Relaxed structures from a DFT study of interstitial O near the interface of SiO2 on the polar faces of 4H-SiC (model 3)

They can include metastable forms and reference structures, such as a clean host or a free molecule. Learned potentials proposed many of the starting structures, and made any amorphous part.

A periodic cell (C182H16O125Si238), relaxed in HSE06:
561
Lattice="10.6704 11.089 0 -11.524 11.089 0 -0.2774 0.1456 26.3739" pbc="T T T"
C 4.111 4.493 0.617
C 3.271 7.481 0.594
C 3.691 15.587 0.61
C 2.842 18.578 0.594
C -0.972 3.013 0.742
C 5.503 9.643 0.69
C -5.594 9.65 0.686
C -3.494 11.881 0.677
C 7.6 11.877 0.686
C -6.5 12.616 0.712
C 4.599 12.616 0.71
C -1.398 14.104 0.738
C -4.398 14.854 0.688
C 6.706 14.856 0.684
C 0.033 0.055 0.759
C 1.952 2.184 0.759
C 1.148 5.221 0.757
C -1.805 5.968 0.805
C -4.789 6.713 0.768
C 6.306 6.709 0.772
C 0.33 8.173 0.801
C -2.589 8.981 0.824
C 8.508 8.98 0.821
C -8.691 10.414 0.84
C 2.409 10.412 0.839
C -0.392 11.144 0.755
C 1.527 13.273 0.754
C 0.724 16.311 0.753
C -2.233 17.059 0.796
C -0.097 19.263 0.8
Si -7.816 13.84 1.249
Si 3.283 13.842 1.243
Si 0.721 3.498 1.35
Si -2.253 4.244 1.332
Si 2.859 5.74 1.275
Si -6.09 7.945 1.306
Si 5.005 7.939 1.311
Si -6.916 10.887 1.29
Si 4.183 10.885 1.29
Si -1.755 12.355 1.282
Si 9.34 12.354 1.286
Si -4.792 13.117 1.318
Si 6.306 13.119 1.318
Si 0.297 14.588 1.345
Si -2.681 15.334 1.327
Si -5.684 16.07 1.313
Si 5.418 16.073 1.309
Si 2.435 16.832 1.27
Si -0.109 6.457 1.379
Si -3.072 7.206 1.357
Si 2.027 8.659 1.379
Si -0.871 9.447 1.415
Si -3.925 10.185 1.373
Si 7.171 10.182 1.377
Si -0.536 17.546 1.373
Si -3.501 18.294 1.354
Si 1.598 19.751 1.38
Si -1.3 20.536 1.415
Si -9.904 11.635 1.631
Si 1.196 11.635 1.628
C 0.743 3.499 3.239
C -2.246 4.237 3.224
C 2.881 5.731 3.185
C -3.084 7.217 3.239
C -6.091 7.943 3.201
C 5.005 7.941 3.206
C -3.934 10.164 3.243
C 7.163 10.162 3.247
C -6.932 10.888 3.202
C 4.166 10.888 3.203
C -1.797 12.365 3.204
C 9.299 12.365 3.208
C -4.8 13.111 3.204
C 6.298 13.112 3.206
C -7.806 13.85 3.172
C 3.293 13.851 3.169
C 0.318 14.588 3.235
C -2.673 15.327 3.219
C -5.67 16.069 3.2
C 5.429 16.07 3.198
C 2.456 16.82 3.181
C -3.512 18.305 3.237
C -0.1 6.46 3.26
C 2.038 8.666 3.265
C -0.922 9.427 3.289
C -0.528 17.549 3.255
C 1.61 19.756 3.264
C -1.35 20.515 3.289
C -9.913 11.633 3.419
C 1.186 11.633 3.417
Si 2.455 4.002 3.833
Si -3.525 5.476 3.841
Si 4.579 6.216 3.836
Si -5.226 11.387 3.849
Si -3.087 13.599 3.838
Si 8.009 13.599 3.842
Si -6.091 14.345 3.822
Si 5.007 14.346 3.822
Si 2.03 15.091 3.83
Si -3.952 16.564 3.839
Si 4.154 17.305 3.832
Si 0.307 1.794 3.912
Si -0.536 4.737 3.866
Si 1.608 6.945 3.875
Si -1.374 7.697 3.884
Si -4.377 8.433 3.85
Si 6.719 8.432 3.853
Si -7.357 9.169 3.862
Si 3.74 9.17 3.866
Si 0.766 9.886 3.948
Si -2.22 10.653 3.874
Si 8.876 10.653 3.877
Si 5.871 11.388 3.851
Si -8.182 12.138 3.889
Si 2.916 12.138 3.889
Si -0.118 12.883 3.909
Si -0.962 15.825 3.861
Si 1.181 18.033 3.871
Si -1.801 18.785 3.881
Si 0.338 20.975 3.948
C 2.46 4.001 5.734
C -3.521 5.476 5.736
C 4.585 6.217 5.731
C -4.377 8.428 5.742
C 6.719 8.428 5.744
C -5.224 11.383 5.739
C 5.873 11.384 5.744
C -3.088 13.601 5.734
C 8.008 13.601 5.739
C -6.083 14.345 5.719
C 5.015 14.345 5.721
C 2.036 15.089 5.733
C -3.948 16.564 5.733
C 4.159 17.306 5.728
C 0.318 1.788 5.789
C -0.527 4.74 5.758
C 1.61 6.952 5.766
C -1.378 7.696 5.772
C -7.358 9.174 5.755
C 3.739 9.175 5.76
C 0.761 9.901 5.819
C -2.229 10.648 5.764
C 8.867 10.648 5.767
C -8.195 12.135 5.771
C 2.902 12.135 5.774
C -0.107 12.877 5.786
C -0.953 15.828 5.753
C 1.184 18.04 5.761
C -1.806 18.783 5.768
C 0.333 20.989 5.818
Si -4.801 13.111 6.346
Si -5.659 16.073 6.347
Si 5.438 16.072 6.349
Si 0.756 3.514 6.386
Si -2.235 4.243 6.359
Si 2.887 5.721 6.375
Si -0.096 6.466 6.39
Si -3.089 7.2 6.367
Si -6.084 7.936 6.368
Si 5.013 7.936 6.372
Si 2.041 8.67 6.412
Si -0.954 9.416 6.412
Si -3.941 10.148 6.368
Si 7.155 10.149 6.372
Si -6.925 10.894 6.38
Si 4.172 10.895 6.386
Si -9.912 11.642 6.4
Si 1.185 11.642 6.404
Si -1.811 12.373 6.381
Si 9.285 12.373 6.386
Si 6.296 13.112 6.352
Si -7.783 13.863 6.367
Si 3.315 13.862 6.37
Si 0.331 14.603 6.383
Si -2.661 15.332 6.353
Si 2.461 16.81 6.372
Si -0.522 17.553 6.385
Si -3.517 18.289 6.365
Si 1.614 19.757 6.406
Si -1.381 20.502 6.409
C -2.227 4.247 8.239
C -3.081 7.202 8.249
C -4.802 13.107 8.227
C 6.295 13.108 8.234
C -7.789 13.862 8.246
C -2.651 15.336 8.233
C -5.661 16.074 8.231
C 5.437 16.073 8.235
C -3.509 18.291 8.247
C 0.762 3.514 8.273
C 2.884 5.724 8.264
C -0.09 6.475 8.28
C -6.086 7.933 8.254
C 5.01 7.933 8.259
C 2.037 8.675 8.299
C -0.95 9.42 8.3
C -3.938 10.14 8.253
C 7.158 10.141 8.258
C -6.931 10.891 8.259
C 4.165 10.893 8.268
C -9.914 11.643 8.29
C 1.181 11.642 8.297
C -1.806 12.368 8.255
C 9.29 12.368 8.261
C 3.31 13.859 8.252
C 0.337 14.601 8.27
C 2.457 16.812 8.26
C -0.515 17.562 8.272
C 1.611 19.762 8.293
C -1.378 20.505 8.295
Si -3.94 3.752 8.838
Si -4.366 14.842 8.827
Si 2.042 2.282 8.913
Si -0.951 3.006 8.874
Si 4.153 4.489 8.883
Si 1.182 5.239 8.91
Si -1.797 5.976 8.882
Si -4.788 6.713 8.861
Si 6.309 6.712 8.862
Si 3.307 7.438 8.921
Si 0.332 8.197 8.944
Si -2.651 8.916 8.915
Si -5.65 9.656 8.877
Si 5.446 9.656 8.884
Si -8.635 10.4 8.907
Si 2.46 10.402 8.918
Si -0.533 11.147 8.927
Si 10.569 11.141 8.916
Si -3.513 11.87 8.855
Si 7.579 11.872 8.864
Si -6.519 12.625 8.864
Si 4.583 12.626 8.879
Si 1.616 13.371 8.916
Si -1.375 14.091 8.868
Si 3.726 15.577 8.883
Si 0.756 16.327 8.906
Si -2.223 17.068 8.873
Si 2.882 18.526 8.915
Si -0.095 19.282 8.938
Si -3.079 20.004 8.915
C -3.938 3.757 10.703
C -4.779 6.719 10.733
C -3.519 11.858 10.725
C 7.575 11.862 10.737
C -6.529 12.625 10.745
C -1.373 14.081 10.744
C -4.361 14.844 10.687
C -5.205 17.804 10.736
C -0.951 2.995 10.753
C 4.145 4.49 10.774
C 1.177 5.243 10.806
C -1.779 5.978 10.768
C 3.299 7.433 10.829
C -2.638 8.906 10.824
C 5.444 9.649 10.767
C -5.651 9.65 10.76
C -8.635 10.404 10.798
C 2.458 10.407 10.812
C -11.624 11.143 10.816
C -0.539 11.156 10.836
C 4.578 12.626 10.767
C -9.477 13.378 10.819
C 1.62 13.377 10.821
C 3.715 15.579 10.772
C 0.75 16.33 10.803
C -2.204 17.072 10.755
C 2.874 18.521 10.822
C -3.066 19.994 10.826
C 0.339 8.212 10.861
C -0.086 19.295 10.855
Si -2.226 4.247 11.325
Si -5.229 4.993 11.292
Si -4.801 13.111 11.268
Si 6.3 13.121 11.31
Si -2.642 15.336 11.295
Si -5.649 16.075 11.292
Si 0.74 3.519 11.402
Si -3.074 7.163 11.423
Si -6.073 7.92 11.379
Si 5.024 7.918 11.383
Si -3.94 10.139 11.375
Si 7.155 10.138 11.381
Si -6.921 10.893 11.378
Si 4.176 10.891 11.393
Si -9.908 11.645 11.421
Si 1.181 11.65 11.434
Si -1.856 12.383 11.418
Si 9.261 12.365 11.388
Si 0.313 14.606 11.402
Si -3.499 18.247 11.424
Si 2.872 5.703 11.471
Si -0.085 6.481 11.456
Si -9.044 8.697 11.479
Si 2.052 8.697 11.493
Si -0.946 9.44 11.508
Si -7.762 13.869 11.461
Si 3.334 13.87 11.463
Si 2.444 16.793 11.466
Si -0.512 17.566 11.453
Si -1.369 20.522 11.501
C -5.257 5.011 13.099
C -4.806 13.09 13.074
C 6.322 13.114 13.14
C -2.615 15.348 13.115
C -5.667 16.081 13.104
C -2.212 4.239 13.161
C -3.953 10.114 13.249
C 0.709 3.525 13.278
C -3.069 7.116 13.34
C -6.069 7.89 13.251
C 5.03 7.883 13.254
C 7.143 10.113 13.252
C -6.9 10.89 13.26
C 4.198 10.889 13.275
C -9.9 11.676 13.301
C 1.182 11.686 13.315
C 9.238 12.349 13.292
C -1.912 12.397 13.343
C 0.283 14.614 13.28
C -3.494 18.197 13.345
C 2.863 5.681 13.43
C -0.063 6.494 13.366
C -9.011 8.728 13.411
C 2.085 8.726 13.432
C -7.726 13.876 13.439
C 3.371 13.878 13.434
C 2.433 16.774 13.425
C -0.488 17.579 13.37
C -0.94 9.468 13.467
C -1.36 20.543 13.461
Si 0.268 1.79 13.81
Si -2.683 2.552 13.787
Si -4.356 8.358 13.826
Si 6.744 8.351 13.826
Si -5.194 11.428 13.755
Si 5.903 11.426 13.789
Si -0.187 12.893 13.831
Si -3.241 13.75 13.839
Si -0.584 4.77 13.888
Si -3.586 5.297 13.858
Si 4.634 6.14 13.851
Si -7.239 9.171 13.944
Si -8.154 12.117 13.905
Si 2.937 12.12 13.911
Si -5.872 14.395 13.869
Si 5.208 14.427 13.876
Si -1.012 15.854 13.876
Si -3.987 16.357 13.859
Si 4.195 17.244 13.854
Si 2.389 3.917 14.03
Si 1.644 6.998 14.035
Si -1.383 7.689 13.998
Si 3.863 9.163 13.962
Si 8.789 10.646 13.977
Si -2.317 10.668 13.985
Si 1.962 15.011 14.025
Si 1.22 18.095 14.02
Si -1.808 18.771 13.997
Si -10.282 9.996 14.051
Si 0.809 10.002 14.062
C -4.36 14.824 15.08
C -4.088 3.915 15.247
O 0.096 1.855 15.417
O -3.066 2.947 15.361
O 6.718 8.236 15.447
O 5.999 11.591 15.407
O -5.07 11.654 15.368
O -0.338 12.975 15.441
O -0.838 4.898 15.514
O 4.858 5.925 15.459
H -1.408 7.66 15.478
O -4.394 8.251 15.451
O -8.102 11.933 15.527
O 2.993 11.941 15.533
O -1.329 15.925 15.506
O 4.41 17.038 15.47
H -1.829 18.745 15.479
O 4.241 9.124 15.591
O -6.866 9.155 15.573
O -2.638 10.686 15.618
O 8.465 10.689 15.605
O 2.042 3.631 15.657
O 1.734 7.178 15.676
O -10.078 10.248 15.694
O 1.012 10.259 15.706
O 1.625 14.736 15.656
O 1.332 18.314 15.655
H -4.4 4.218 16.237
H -4.357 14.818 16.165
Si -3.986 11.109 16.434
Si 0.998 2.643 16.493
Si 5.57 8.724 16.479
Si -5.547 8.753 16.469
Si 7.122 11.083 16.452
Si 0.588 13.755 16.503
Si -9.128 11.262 16.579
Si 1.966 11.272 16.587
Si -0.577 4.885 17.103
Si 4.719 6.032 17.055
Si -1.023 15.987 17.091
Si 4.249 17.161 17.066
Si 1.859 6.747 17.233
Si 1.409 17.879 17.21
O 6.332 9.91 17.271
O -4.794 9.954 17.253
O -9.831 12.538 17.313
O 1.274 12.555 17.321
O -3.621 12.293 17.45
O -0.021 3.413 17.479
O 3.186 5.884 17.475
O 5.239 7.508 17.488
O -5.904 7.553 17.488
O 7.51 12.21 17.512
O -0.412 14.544 17.498
O 0.131 17.002 17.472
O 2.716 16.991 17.472
O 0.615 5.834 17.553
O -8.385 10.542 17.806
O 2.707 10.55 17.813
O -6.02 15.923 17.779
O 5.029 15.983 17.824
O -1.765 5.504 18.019
O -2.204 16.577 18.034
O 1.824 7.853 18.413
O 1.381 18.963 18.408
Si -3.919 12.746 18.948
O 6.572 14.25 18.944
Si 7.165 12.748 18.963
O -4.479 14.259 19.009
Si -5.791 15.184 19.195
Si 5.284 15.185 19.204
Si -1.472 6.272 19.443
O -0.582 7.644 19.435
Si -8.515 10.535 19.42
Si 2.574 10.539 19.426
Si -1.902 17.365 19.449
O -1.015 18.739 19.435
O -7.045 14.261 19.634
O 4.028 14.266 19.643
Si 0.916 8.216 19.718
O -4.995 11.765 19.672
O 6.093 11.78 19.709
Si 0.481 19.318 19.72
O -9.938 9.838 19.839
O 1.157 9.827 19.836
O -2.523 12.658 19.763
O 8.545 12.738 19.81
O -7.265 9.615 19.91
O 3.827 9.629 19.921
O -2.923 6.693 19.995
O -3.35 17.791 19.998
O -8.452 12.03 20.058
O 2.624 12.033 20.068
O -5.083 5.191 20.348
O -5.532 16.317 20.313
O -0.704 5.171 20.366
O -1.124 16.276 20.378
O -5.232 7.844 20.514
O 5.873 7.88 20.501
Si -4.316 6.542 20.786
Si -7.67 13.267 20.76
Si 3.406 13.271 20.77
Si -4.755 17.655 20.77
Si -6.32 8.929 21.029
Si 4.774 8.943 21.036
O 1.371 7.623 21.168
O 0.939 18.721 21.166
Si -5.24 11.682 21.282
Si 5.84 11.698 21.315
Si -2.457 12.739 21.369
Si 8.603 12.801 21.413
O -5.503 10.151 21.728
O -6.491 12.621 21.664
O 4.579 12.631 21.684
Si -0.743 4.499 21.831
O 5.575 10.164 21.756
O -8.588 14.138 21.757
O 2.483 14.147 21.758
O -2.061 14.226 21.797
Si -1.172 15.563 21.824
O -1.696 3.203 21.865
O -7.286 8.143 22.047
O 3.818 8.13 22.042
O -1.406 11.695 21.998
O 9.677 11.767 22.023
O -3.914 12.315 21.961
O 7.156 12.34 22.003
O 2.797 5.697 22.096
O 2.366 16.8 22.101
Si 2.477 7.274 22.297
O -4.422 17.482 22.348
Si 2.043 18.377 22.3
O 0.701 4.135 22.425
O -3.966 6.372 22.361
O 0.269 15.252 22.453
Si 2.299 4.251 22.621
Si 1.869 15.354 22.63
O -1.428 5.577 22.8
O -1.926 16.574 22.806
O -2.318 9.595 23.281
O 8.745 9.655 23.281
Si -2.835 5.98 23.435
Si -3.298 17.088 23.427
Si -1.591 11.033 23.452
Si 9.494 11.079 23.464
O 2.035 7.589 23.862
O 1.596 18.699 23.862
O -0.125 11.042 24.125
O -11.23 11.052 24.128
O 2.694 4.187 24.207
O 2.288 15.285 24.209
O -2.47 7.251 24.34
O -2.838 18.375 24.269
Si -3.035 8.73 24.443
Si -3.45 19.83 24.433
O -3.311 4.869 24.478
O -4.642 8.656 24.531
O -2.512 11.881 24.461
O 8.593 11.932 24.489
O -3.841 16.062 24.52
O 6.47 8.611 24.551
O -6.276 15.157 24.637
O 4.858 15.246 24.619
O -7.135 9.119 24.7
O 3.978 9.089 24.699
O -5.163 11.136 24.69
O 5.964 11.086 24.686
O -4.326 13.544 24.673
O 6.671 13.501 24.687
O 4.082 6.382 24.773
O 3.645 17.502 24.771
Si 3.903 4.802 25.12
Si -7.929 7.741 25.057
Si 3.18 7.714 25.057
Si 3.489 15.92 25.116
Si -5.716 9.695 25.206
Si 5.394 9.659 25.212
Si -3.933 12.089 25.198
Si 7.154 12.077 25.211
Si -4.784 14.967 25.212
Si 6.33 14.963 25.203
Si -10.706 11.491 25.58
Si 0.395 11.487 25.577
O 1.362 1.97 25.734
O 0.936 13.057 25.729
O -2.546 9.41 25.815
O 8.557 9.411 25.813
O -9.36 10.557 25.807
O 1.743 10.556 25.806
H -1.215 3.183 26.019
H 0.817 5.359 26.033
H -5.047 6.862 26.047
H -6.773 12.746 25.988
H 4.331 12.743 25.986
H -1.64 14.272 26.014
H 0.392 16.448 26.029
H -2.051 6.132 26.09
H 6.047 6.855 26.052
H 0.051 8.328 26.078
H -2.48 17.224 26.081
H -0.376 19.422 26.077
